Calculated properties

When a freestanding HfO2 membrane with (100) faces and 8 cation layers, derived from the antipolar orthorhombic Pbca polymorph (indexed on a 10.0 × 5.2 × 5.0 Å cell, bare) is calculated with HSE06 on r²SCAN+rVV10 geometries (remark: not checked against measurements; the k-mesh can miss a band edge), the ionisation energy (mean of both faces) is 8.16 eV, the χ (mean of both faces) is 2.78 eV and the calculated electronic band gap (counting any surface states) is 5.38 eV.

We ran r²SCAN+rVV10 on an M-phase (P21/c) ZrO2 (001) film with 7 layers of metal ions and vacuum on both sides (bare) (remark: the same calculation in HSE06 missed its lab check; the k-mesh can miss a band edge) and found that its ionization energy from the bulk VBM averaged over both surfaces is 7.60 eV.

When a freestanding Hf0.5Zr0.5O2 membrane with (100) faces and 6 cation layers, derived from the antipolar orthorhombic Pbca polymorph (indexed on a 10.0 × 5.2 × 5.1 Å cell, Hf and Zr in alternate planes, at -1.5% biaxial strain, bare) is calculated with HSE06 on r²SCAN+rVV10 geometries (remark: not checked against measurements; the k-mesh can miss a band edge), the surface ionization potential on the side where the vacuum level lies higher is 8.22 eV, the E_vac − E_VBM at the surface with the lower E_vac is 7.90 eV, the higher-vacuum-level-side electron affinity is 3.11 eV, the electron affinity χ at the face with the lower vacuum level is 2.79 eV and the calculated electronic band gap (counting any surface states) is 5.11 eV.